DFT results

formula & symmetry & theory & remark & ΔE_mix vs. P1 SiO2 and P1 CO2 [meV per atom] \\
\hline
SiC3O8 & C2, No. 5 & HSE06 & doubtful: the cell and its end members may not have kept one structure & 27.26 \\